First-principles data

Crystal; Symmetry; System; Method; Remark; Result
HgZn₄STe₄; R3m, no. 160; -; EV93; -; hole effective mass (harmonic mean over directions) 0.213 m_e
ScNbO₄; C2/m, no. 12; -; r²SCAN+rVV10; -; hole effective mass (harmonic mean over directions) 5.576 m_e
AgBi₂O₃F; P2₁/m, no. 11; -; optPBE-vdW; -; hole effective mass (harmonic mean over directions) 1.231 m_e
MgZn₅Se₄Te₂; P31m, no. 157; -; GGA-PBEsol; -; "hole effective mass (harmonic mean over directions) 0.265 m_e; shear modulus (VRH average) 23.30 GPa; VRH-averaged elastic modulus E 61.39 GPa; C11 89.44 GPa; C12 43.17 GPa"
In₄Al₂P₃SbAs₂; R3, no. 146; -; MS0; -; hole effective mass (harmonic mean over directions) 0.172 m_e
CuMnBiSe₃; P2₁/m, no. 11; -; HLE16; not the ground state; "hole effective mass (harmonic mean over directions) 0.939 m_e; maximum local spin moment 4.567 Bohr magnetons"
CaZnPH; P63mc; -; BLYP; -; hole effective mass (harmonic mean over directions) 0.416 m_e
PdPtSe₂O₆; P-1, no. 2; -; r²SCAN+rVV10; -; "hole effective mass (harmonic mean over directions) 2.608 m_e; shear modulus (VRH average) 13.54 GPa; VRH-averaged elastic modulus E 35.10 GPa; Hill-averaged Poisson ratio 0.296"
SnGe₂SiTe₄S₄; P2, no. 3; -; SCAN+rVV10; -; hole effective mass (harmonic mean over directions) 0.784 m_e
SrTiF₆; Fm-3m, no. 225; -; optB88-vdW; doubtful; hole effective mass (harmonic mean over directions) 6.757 m_e
Sb₆TeO₁₂; R-3, no. 148; -; rev-vdW-DF2; -; hole effective mass (harmonic mean over directions) 1.622 m_e
Rb₃TaSe₂Po₂; Fmm2, no. 42; -; GGA-PBEsol; -; hole effective mass (harmonic mean over directions) 0.768 m_e
BaCuAgO₂; C2/c, no. 15; -; r²SCAN; -; "hole effective mass (harmonic mean over directions) 0.953 m_e; energy relative to the composition-weighted average of BaAg₂O₂ and BaCu₂O₂ in their I41/amd forms -10.36 meV atom⁻¹"
Hf₃Zr₂S₅Se₅; Cm, no. 8; isolated sheet, thickness 1 layer; r²SCAN+D3(BJ); -; hole effective mass (harmonic mean over directions) 0.223 m_e
W₃MoS₈; Pm, no. 6; -; rev-vdW-DF2; -; hole effective mass (harmonic mean over directions) 0.705 m_e
Fr₄RbBr₅; Immm, no. 71; -; HISS; doubtful; hole effective mass (harmonic mean over directions) 1.691 m_e
RbAlS₂; C2/c, no. 15; -; PBEsol+D3; -; hole effective mass (harmonic mean over directions) 1.377 m_e
Cd₃HgZn₆S₁₀; Pm, no. 6; -; GGA-PBEsol; -; "hole effective mass (harmonic mean over directions) 0.430 m_e; energy relative to the composition-weighted average of Hg₂Zn₃S₅ and Cd₂Zn₃S₅ in their R3m forms -0.248 meV atom⁻¹"
MgZn₃Se₃Te; R3m, no. 160; -; LDA; -; hole effective mass (harmonic mean over directions) 0.227 m_e
Li₄BaBi₂; R-3m, no. 166; -; GGA-PBEsol; -; "hole effective mass (harmonic mean over directions) 0.199 m_e; shear modulus (VRH average) 21.65 GPa; VRH-averaged elastic modulus E 51.60 GPa; C11 65.83 GPa; C12 11.56 GPa"
LiAgMoO₄; I-4, no. 82; -; GGA-PBEsol; doubtful; hole effective mass (harmonic mean over directions) 8.995 m_e
SrPb₂Te₃; Immm, no. 71; -; LDA (VWN); -; hole effective mass (harmonic mean over directions) 0.171 m_e
Ge2SeTe; Pmc21; -; r²SCAN+rVV10; -; hole effective mass (harmonic mean over directions) 0.458 m_e
AuI; C2/m, no. 12; -; rVV10; doubtful; hole effective mass (harmonic mean over directions) 0.345 m_e
Pb₂Sn₆Se₇S; Cm, no. 8; -; r²SCAN+rVV10; -; "hole effective mass (harmonic mean over directions) 0.175 m_e; energy relative to the composition-weighted average of PbSn₃S₄ and PbSn₃Se₄ in their Pm forms 1.924 meV atom⁻¹"
Al₆SbPAs₄; Cm, no. 8; -; r²SCAN; -; hole effective mass (harmonic mean over directions) 0.282 m_e
NaCd2InS4; I-42m; -; r²SCAN; -; hole effective mass (harmonic mean over directions) 0.526 m_e
Li₂Ga₂SeTe₃; C2, no. 5; -; r²SCAN; -; "hole effective mass (harmonic mean over directions) 0.399 m_e; shear modulus (VRH average) 15.66 GPa; VRH-averaged elastic modulus E 40.43 GPa; ω_max(Γ) of the simulation cell 334.3 1/cm; Hill-averaged Poisson ratio 0.291; aggregate compressional wave velocity V_P 3.426 km s⁻¹"
ScSbSe2Te; Cm; sheet, 1 layer; rVV10; -; hole effective mass (harmonic mean over directions) 0.482 m_e
La₃LuAl₄O₁₂; Im-3m, no. 229; -; HISS; -; hole effective mass (harmonic mean over directions) 0.807 m_e
B₂Al₃N₅; Imm2, no. 44; -; MS-B86bl; doubtful; hole effective mass (harmonic mean over directions) 0.792 m_e
CdBe2Se2S; Cc; -; r²SCAN; -; "hole effective mass (harmonic mean over directions) 0.506 m_e; energy relative to the composition-weighted average of CdBe₂S₃ and CdBe₂Se₃ in their Cc forms 6.503 meV atom⁻¹"